Calculations on the reaction SiCl4 → SiCl3* + Cl* (dissociative adsorption) on bare Si(100), with buckled dimers (p(2×2)) (A_cell = 1.18 nm²) with rev-vdW-DF2//r²SCAN+rVV10 (remark: r2SCAN+rVV10 missed its lab check on barriers) yield an activation energy from the adsorbed state of 0.11 eV, a barrier height measured from the separated reactants of -0.36 eV, an activation energy of the backward reaction of 1.84 eV and an overall barrier E_b (biggest climb from any state to a downstream state in the energy diagram) of 0.11 eV.
Calculations on a Ge(Sn) center in tetragonal rutile stannic oxide (charge state q = 0) with r2SCAN yield a smallest eigenvalue of the on-site force-constant matrix of Ge of 18.0 eV/Å², an intermediate principal value of the onsite force-constant tensor Φ_ii of the germanium atom of 19.2 eV/Å² and an on-site force constant of Ge along the stiffest direction of 28.0 eV/Å².
Calculations on a Zn atom (bonded to 4 O; 3.42 Å from the defect) at an O vacancy (charge 0; the missing O was bonded to 3 In and 1 Ga; nearest metals In at 1.6 Å, In at 2.2 Å, In at 2.5 Å, Ga at 2.6 Å and Zn at 3.4 Å) in low-density a-InGaZnO₄ (ρ = 4.75 g/cm³) with r2SCAN (remark: such values missed their lab check; a learned potential made the glass; the sign means little, as η is near 1) yield a QCC C_Q for Zn-67 of 14.8 MHz and a quadrupole asymmetry parameter η of 0.99.
With LDA, we obtain for antipolar orthorhombic (Pbca) HfO2 with Lu on 6.25% of the cation sites and Ta on 6.25% of the cation sites (stress-free, one quasi-random Hf28Lu2Ta2O64 cell) (remark: not checked against measurements) a minimum pseudocubic lattice parameter of 4.952 Å, a length of the middle pseudocubic axis of 5.006 Å and a largest of the three pseudocubic cell lengths of 5.178 Å.
With PBE0-D3(BJ) on r²SCAN+rVV10 geometries, we obtain for the reaction Si-C + HF → Si-F + H-C of one molecule with one Si-C bond in carbon-bridged OSG (SiCOH) with bridging CH₂:O = 1:3 (model Si₃₂C₁₆O₄₈H₃₂) (attack at the Si of one SiO2C2 unit, 1.86 Å bond picked for low saddle-point energy, leaving C attached to 2 H and 2 Si at 105°, 106° and 126° to this bond) (remark: the same calculation in r2SCAN+rVV10 missed its lab check on reaction energies; the glass is a bond-switching model) an overall reaction energy from the free gas molecule and guest-free glass to the product (negative if downhill) of -1.24 eV.
With PBE0-D3(BJ)/SMD//B3LYP-D4, we obtain for the aqueous reaction Ge(OH)₃-OH + HF₂⁻ (Ge–O bond scission) (3 additional explicit water molecules, 1 M etchant, associative mechanism) (remark: this method missed its lab check) a Gibbs free energy of association of the separated reactants into the reactant complex at 25 °C of 6.6 kJ/mol, a Gibbs free energy change at 25 °C from the separated reactants to transition state 1 (Ge-F bond-forming step) of 30.4 kJ/mol, a relative free energy ΔG of the adduct IM1 at 25 °C (separated reactants taken as zero) of 12.5 kJ/mol, a ΔG(TS2, 2 H transfers) vs. separated reactants at 25 °C of 21.1 kJ/mol, a relative free energy at 25 °C of the adduct formed as the second intermediate, with the sum of the isolated reactants set to zero of 16.0 kJ/mol and a Gibbs energy ΔG of the Ge–O bond-breaking transition state TS3 at 25 °C referenced to infinitely separated reactants of 25.2 kJ/mol.
Calculations on the initial uptake of (benzene)(1,3-cyclohexadiene)ruthenium after the inhibitor bis(dimethylamino)dimethylsilane (100 Pa; a layer with a one-molecule gap in each cell wherever it stays) on bare Ru(0001) versus amorphous SiO2 with 4.1 OH per nm² (precursor at 10 Pa) with transition-state theory on r²SCAN+rVV10 (no better than guessing on published processes) (remark: this method missed its lab check on sticking probabilities; first steps on ideal surfaces, not a film's selectivity; one patch of a glass that a learned potential made; the slab has a lower form; this approach missed its lab check on selectivity; uptake on Ru(0001) may be too high; uptake on SiO2 is rough) yield a log10 uptake rate on Ru(0001) minus log10 uptake rate on SiO₂ at 150 °C of 19.3 and a log10 uptake rate on Ru(0001) minus log10 uptake rate on SiO₂ at 250 °C of 17.3.
With rev-vdW-DF2, we obtain for Ir(EtCp)(chd) adsorbed on Ir(211) precovered with 7.7 O per nm² (1.82 nm² cell, chd: 1,3-cyclohexadiene) an adsorbate net charge from Bader charge analysis of 0.68 e, an adsorption-induced work function shift Δφ of -1.70 eV and a largest harmonic frequency of the adsorbed species of 3144 cm⁻¹.
Calculations on the gas-phase reaction TaCl4(dmp) → TaCl4 + dmp (dmp: 3-dimethylaminopropyl) with PBE0-D3(BJ) (remark: not checked against measurements) yield a bond dissociation enthalpy (BDE) at 298 K of 293.8 kJ/mol and a reaction entropy at a temperature of 298 K and a pressure of 1 bar of 238 J/(mol K).
With PBEsol on r²SCAN+rVV10 geometries, we obtain for a freestanding (112)-oriented tetragonal ZrO₂ (P42/nmc) thin film with a thickness of 8 cation layers (orientation given for a 3.6 × 3.6 × 5.2 Å bulk cell, uncapped film at its equilibrium in-plane lattice constants, areas referred to the as-cut film) (remark: not checked against measurements) a bulk energy of the parent phase with respect to monoclinic P21/c bulk of 78.7 meV per cation.
With DD-RSH-CAM, we obtain for a B(Al) center in normal spinel magnesium aluminum oxide (remark: this charge state isn't settled) a nearest-neighbour B–O distance, charge state 0 of 1.37 Å, a magnitude of the B displacement from its lattice site for defect charge 0 of 0.94 Å, a nearest-neighbour B–O distance, charge state -2 of 1.36 Å and a magnitude of the B displacement from its lattice site for defect charge -2 of 1.30 Å.
Calculations on HfCl4 adsorbed on a full inhibitor layer of hexanethiol (bound by HexSH → C6H13S* + ½ H2; 6.1 per nm²) on bare W(110) surface (surface cell area 1.48 nm², p = 10 Pa) with transition-state theory on r²SCAN+rVV10 (remark: not checked against measurements; with estimated vibrations) yield a log10(equilibrium coverage) of the molecularly adsorbed species at 250 °C, as a fraction of sites and with reactions neglected of -10.8.
Calculations on the reaction HCl(g) → HCl(surface, split or whole) on hydroxylated wurtzite ZnO(0001) (5.6 bridging OH/nm²) following adsorption of 0.9 HCl/nm² (1.08 nm² slab cell) with (RPA+rSE)@PBEsol//r²SCAN+rVV10 (remark: not checked against measurements; a rebuilt layer, which a real surface needn't reach; the polar slab has an unscreened field) yield a mean reaction energy between zero coverage and this coverage of -2.08 eV.
With rev-vdW-DF2, we obtain for the Langmuir–Hinshelwood reaction between HfI₂* and H* giving HfI* and HI* on Si-terminated HfSi(210) (axis convention b < c < a) (remark: this method puts whole depositions too far uphill) a ΔE_rxn (species adsorbed separately) of 2.32 eV.
With HSE06 on r²SCAN+rVV10 geometries, we obtain for wurtzite AlN doped with 8.33% Y on the cation sites ((0001)-oriented film at +3% biaxial strain, single Al₄₄Y₄N₄₈ special quasirandom structure) (remark: this method missed its lab check) a calculated band-gap energy (counting any defect levels) of 4.58 eV.
Calculations on the reaction [C6H6N]* + MoCl5 → Cl* + [C6H6N]MoCl4 at a full inhibitor layer of aniline (bound by aniline → C6H6N* + ½ H2; 4.5 per nm²) on clean TiN(100) surface (in-plane cell area 1.78 nm²) with r²SCAN+rVV10 (remark: other bonds change too) yield a partial charge of the reacting Ti atom at the transition state from Bader analysis of 1.93 e, a partial charge of the reacting N atom at the transition state from Bader analysis of -1.29 e, a partial charge of the reacting Mo atom at the transition state from Bader analysis of 1.76 e and a partial charge of the reacting Cl atom at the transition state from Bader analysis of -0.62 e.
Calculations on a B atom (in B2H5; bonded to 3 H and B, and to 3 Co of the surface; one of 2 alike) of reacted B2H6 (split into B2H5 (on Co) and H (on Co)) on pristine Co(0001) (surface coverage 1.19 nm⁻²) with PBEsol ΔSCF on r²SCAN+rVV10 geometries (remark: not checked against measurements; other products may be lower) yield a B 1s core-level shift relative to B bonded to 4 H and one B in gas-phase B₂H₆ after adding the work function of the adsorbate-free surface of -3.01 eV.
With LAK on r²SCAN geometries, we obtain for an O atom (bonded to 2 In and 2 Zn; 3.20 Å from the defect) at an O vacancy holding two H (charge 0; as two H on metals; the missing O was bonded to 3 In and 1 Zn; nearest metals In at 2.0 Å, In at 2.5 Å, Zn at 2.5 Å, In at 2.7 Å and In at 2.8 Å) in amorphous InGaZnO_x (In/Ga/Zn molar ratio 5/1/3) (remark: such values missed their lab check; a learned potential made the glass; includes a lasting rearrangement of the glass) a C_Q (e²qQ/h) of ¹⁷O of 2.30 MHz.
Calculations on the reaction AlH* + F* + H2(g) → AlH2* + HF(g) at a top Al atom (originally bonded to 2 O and 2 F) on amorphous Al2O3 with 7.2 F per nm² (1.11 nm² cell) with HSE06-D3(BJ)//r²SCAN+rVV10 (remark: not checked against measurements; a state may be metastable; one patch of a glass that a learned potential made; the surface is metastable, as it has a lower form) yield a reaction energy for uptake of the ligand of 1.95 eV.
With ωB97M-V/SMD//B3LYP-D4, we obtain for the first intermediate in the aqueous cleavage of the Ge-Ge bond of Ge(GeH3)(OH)2-GeH3 (a cluster model of germanium) by water (helped by ethylenediamine) (3 further explicit waters, etchant at 1 mol/L, associative path; at this point: adduct) a Wiberg bond order between the central Ge and the leaving Ge of 0.93, an IAO-derived charge of the germanium center of 0.93 e and an intrinsic atomic orbital (IAO) charge of the departing germanium of 0.23 e.
With PBEsol on r²SCAN+rVV10 geometries, we obtain for Ruddlesden-Popper-type Sr₃Hf₂O₇ (epitaxial (001) film at -2% misfit strain, C2/c symmetry, axes referred to the undistorted Ruddlesden-Popper cell, a ≤ b) (remark: not checked against measurements) an average strontium Born charge along a of 2.37 e, an average Born dynamical charge of Sr along b of 2.37 e, a mean Sr Born charge Z* parallel to the c axis of 2.75 e, an average hafnium Born charge along a of 5.68 e, an average Born dynamical charge of Hf along b of 5.68 e and a mean Hf Born charge Z* parallel to the c axis of 5.15 e.
With scalar-relativistic r²SCAN, we obtain for an isolated pair of neutral O and Ni atoms (lowest electronic state found) an energy of the second-lowest electron configuration found relative to the lowest at r = 1.1 Å of 0.54 eV, an energy of the second-lowest electron configuration found relative to the lowest at r = 1.2 Å of 0.63 eV, an energy of the second-lowest electron configuration found relative to the lowest at r = 1.3 Å of 0.67 eV and an energy of the second-lowest electron configuration found relative to the lowest at r = 1.4 Å of 0.66 eV.
Calculations on H₂SO₄-mediated Si–O bond hydrolysis in Si(OH)₂F–OSi(OH)₃ (SiO₂ cluster model) in water (associative route in 1 M pre-associated etchant with 3 extra explicit solvent waters) with ωB97M-V/SMD//B3LYP-D4 (remark: this method missed its lab check) yield an E_el(reactant complex) − E_el(separated reactants) of -69.1 kJ/mol, an electronic energy of the first transition state (Si-O bond formation) relative to the separated reactants of -25.3 kJ/mol, a relative electronic energy of the first intermediate (adduct, separated reactants = 0) of -39.8 kJ/mol, a second-step (H transfer) transition-state electronic energy relative to the reactants at infinite separation of -10.6 kJ/mol, a ΔE_elec of INT2 (adduct) vs. separated reactants of -33.5 kJ/mol and an electronic energy of TS3 (H transfer) relative to the separated reactants of -11.1 kJ/mol.
With ωB97M-V//r²SCAN+rVV10, we obtain for the reaction N-H* + Hf(OtBu)4 → N-Hf(OtBu)3* + tBuOH (first ligand exchange) on (0001) surface of β-Si₃N₄ covered by 6.0 NH₂ and 6.0 NH per nm² (in-plane supercell area 1.50 nm²) (remark: not checked against measurements) an energy of adsorption before reaction, with negative values for bound states of -1.05 eV, an energy of the separated products relative to the separated reactants of -0.17 eV, an energy change from the separated reactants to the separated products, at the energetically preferred site found of -0.29 eV, a reaction energy from separated reactants to adsorbed products, before desorption of -0.69 eV and an E_des of the gaseous product of 0.52 eV.
Calculations on a short-circuited Ir(111)/Hf₀.₅Zr₀.₅O₂(001)/Ir(111) capacitor with a polar Pca2_1 film (8-cation-layer film, cation-ordered, fcc Ir electrodes strained to the film's lattice, monodomain, sharp interfaces, polarization referenced to the cubic fluorite phase) with TASK on r²SCAN+rVV10 geometries (remark: the same calculation in HSE06 missed its lab check; the electrode is strained by up to 6.7%) yield an n-type SBH (polarization away from the interface) of 3.32 eV, an electron injection barrier at the electrode to which the polarization points of 3.47 eV, an E_F − E_V at the interface that the polarisation points away from of 2.04 eV and a φ_Bp at the interface where P points from the film into the electrode of 1.90 eV.
Calculations on a free-standing (112) film of 8 cation layers cut from tetragonal (P42/nmc) HfO2 (indexed on a 3.6 × 3.6 × 5.2 Å cell, at +3% biaxial strain, bare) with r²SCAN+rVV10 (remark: not checked against measurements) yield an energy of the bulk counterpart under the same strain above the strain-free bulk P21/c phase of 176.0 meV per cation.
With HSE06//r²SCAN+rVV10, we obtain for the removal of one surface atom as H2O(g) on initially clean, siloxane-capped alpha-quartz SiO₂(0001) after adsorption of 1.4 × 10¹⁴ HF molecules/cm² (1.44 nm² slab cell) (remark: not checked against measurements; a rebuilt layer, which a real surface needn't reach; an upper bound) a lowest-energy removal cost among the sites examined, any ligands taken off the surface of 5.10 eV.
Calculations on the reaction Co(iPr-amd)2(g) + 2/3 Si3H8(g) → CoSi2(s) + 2 CH3CCH(g) + 4 CH3CN(g) + C2H4(g) + 23/3 H2(g) (iPr-amd: N,N'-diisopropylacetamidinate) with RPBE//rev-vdW-DF2 (remark: this method missed its lab check, putting depositions too far uphill) yield a reaction energy from total electronic energies of 6.49 eV, a ΔG_rxn (200 °C, each gas at 1 bar) of -4.22 eV, a ΔG_rxn (300 °C, each gas at 1 bar) of -6.08 eV and a ΔG_rxn (400 °C, each gas at 1 bar) of -7.94 eV.
Calculations on wurtzite AlN alloyed with Zn and Si at 12.5% and 12.5% of the cation sites, respectively (zero stress, one Al₃₆Zn₆Si₆N₄₈ special quasirandom structure (SQS)) with r2SCAN yield a static dielectric tensor component ε_11 = ε_22 at constant strain (3 ∥ c) of 8.41 and a static dielectric constant along c at fixed strain of 9.71.
Calculations on a Cl atom (bonded to Ti of the surface) of reacted SiMe3Cl (split into C3H9Si (on O) and Cl (on Ti)) on clean (101)-oriented anatase-type TiO₂ surface (surface coverage 0.86 nm⁻²) with HSE06 ΔSCF on r²SCAN+rVV10 geometries (remark: its lab check passed, but had no case like this; other products may be lower) yield a Cl 2p3/2 binding energy (referenced to the vacuum level of the adsorbate-free surface, calibrated to one measured line) of 203.20 eV.
With LAK on r²SCAN geometries, we obtain for an O atom (bonded to 2 Ga and 1 Zn; 3.17 Å from the defect) at interstitial H (charge -1; as H on metal; nearest metals In at 1.8 Å, Zn at 2.2 Å, Zn at 2.9 Å, Zn at 2.9 Å and Ga at 3.1 Å) in amorphous InGaZnO_x (In/Ga/Zn molar ratio 1/3/2) (remark: such values missed their lab check; a learned potential made the glass; usually not the lowest form at this charge; includes a lasting rearrangement of the glass) a C_Q (e²qQ/h) of ¹⁷O of 4.18 MHz.
Calculations on the reaction HfCl4 → HfCl3* + Cl* at a full inhibitor layer of butanethiol (bound by BuSH → C4H9S* + H*; 5.1 per nm²) on clean C54-TiSi₂(001) surface (in-plane cell area 1.57 nm²) with rev-vdW-DF2//r²SCAN+rVV10 (remark: not checked against measurements; an unconfirmed saddle; the inhibitors move aside, over an unknown barrier; the slab has a lower form) yield an energy of the transition state with respect to the separated reactants of 2.07 eV, an activation barrier from the adsorbed state of 2.43 eV and a change in transition-state energy due to the inhibitor (inhibited − uninhibited, most favorable site on each) of 5.29 eV.